DFT results

Within r²SCAN+rVV10 shifted to the HSE06 gap, orthorhombic PuBr3Cl in Imma is found to have a refractive index at 589 nm (along a) of 2.16, a refractive index at 589 nm (along b) of 2.77 and a refractive index at 589 nm (along c) of 2.02. Within r²SCAN+U, triclinic Li2Mn5O10 in P-1 is found to have a hole mass (at 2° from [110]) of 2.8 m_e. Within r²SCAN+U, tetragonal BaLaTi2O6 in P4/mmm is found to have a log moment slope with log volume of 0.47 and a hydrostatic bulk modulus of 185 GPa. RhPdCuSn in F-43m was studied in r2SCAN, where its electrons per atom (filled shells, Sn 5s) equals 1.3, its band centre from the Fermi level (filled shells, Sn 5s) equals -8.73 eV, its electrons per atom (filled shells, Sn 5p) equals 2.7 and its band centre from the Fermi level (filled shells, Sn 5p) equals -4.43 eV. monoclinic AgAuH2F8 in C2/m was studied in r²SCAN+rVV10, where its electron density of states mass equals 5.6 m_e, its effective density of conduction states at 300 K equals 3.4e+20 per cm³, its distance to the next conduction band equals 0.28 eV, its hole mass equals 16 m_e, its hole density of states mass equals 16 m_e and its effective density of valence states at 300 K equals 1.7e+21 per cm³. orthorhombic SrMgIn in Pnma was studied in r2SCAN, where its volume equals 30.5 Å³/atom. Within r2SCAN, tetragonal CrPd12Pt3 in P4/mmm is found to have a plasma frequency of 5.20 eV, a rms Fermi velocity of 3.32 ×10⁵ m/s, a resistivity times mean free path of 7.65 ×10⁻¹⁶ Ω m², a lowest plasma frequency of 4.77 eV, a highest plasma frequency of 5.41 eV and a resistivity times mean free path along best axis of 7.14 ×10⁻¹⁶ Ω m². Within r2SCAN, monoclinic NiRh5In6 in P2/m is found to have a nearest neighbours (Rh–In) of 2.75 Å and a nearest neighbours (Ni–In) of 2.76 Å. Within r²SCAN+U, triclinic LiCo2TeO6 in P1 is found to have an electrons per atom (filled shells, O 2p) of 5.1 and a band centre from the valence band top (filled shells, O 2p) of -3.31 eV. Within r2SCAN, cubic Cs4TlPb3F12 in Im-3m is found to have a volume of 22.2 Å³/atom. Within r2SCAN, monoclinic CaLaO2(O2) in Cm is found to have a hole mass (at 20° from the normal to the ab plane) of 1.5 m_e, a hole mass (at 20° from a) of 3.9 m_e and a hole mass (along b) of 5.7 m_e. tetragonal ZrNi2Al5 in I4/mmm was studied in r2SCAN, where its shear modulus equals 95.0 GPa, its Young's modulus equals 230 GPa, its Poisson ratio equals 0.21, its density equals 4.93 g/cm³, its hydrostatic bulk modulus equals 131 GPa and its universal anisotropy index equals 0.07. tetragonal CaMn(SeO4)2 in I-4m2 was studied in r²SCAN+U, where its net magnetic moment equals 0.00 μB/atom. Sr2NiRh in Amm2 was studied in r2SCAN, where its volume equals 26.6 Å³/atom. rhombohedral ScZr2Fe9 in R-3m was studied in r2SCAN, where its shear modulus equals 77.2 GPa, its Young's modulus equals 196 GPa, its Poisson ratio equals 0.27, its density equals 7.06 g/cm³, its hydrostatic bulk modulus equals 143 GPa and its universal anisotropy index equals 0.08. Within r2SCAN, BaLa2VN4 in Cmcm is found to have a net magnetic moment of 0.05 μB/atom.